First-principles data

According to vdW-DF2, 1,3-dimethylimidazol-2-ylidene adsorbed on bare Cu(111) (molecularly adsorbed at 1.14 per nm²) has a closest bonding distance of adsorbate C to surface Cu of 2.04 angstrom.